DFT results

HSE06-D3(BJ)//r2SCAN+rVV10 with a ωB97M-V cluster correction run on a-SiO2 with a surface fluorine concentration of 4.1 at./nm², etch step (*O)2SiF2 + CHF3(g) → (*O)SiF3 + *OCHF2 (CHF3 breaking the Si-O back bond), central Si with r(Si–F) = 1.56, 1.58 Å and r(Si–O) = 1.60, 1.61 Å before reaction, scissile bond 1.61 Å, A_cell = 1.45 nm² (remark: not checked against measurements; one patch of a glass that a learned potential made; one site of one small amorphous model; the surface is metastable, as it has a lower form) finished: reactant adsorption energy (negative if bound) = -0.28 eV, ΔE (separated reactants → product) = -0.11 eV
r2SCAN+rVV10 run on clean Si(001)-(2×1) surface, εxx = εyy = −1.5%, reaction BH3(g) → BH2* + H* (dissociative adsorption) at the two atoms of one dimer (bare Si and bare Si), 2.29 nm² supercell (remark: not checked against measurements) finished: adsorption energy before reaction (negative if bound) = -2.15 eV, reaction energy ΔE, separated reactants → product = -2.11 eV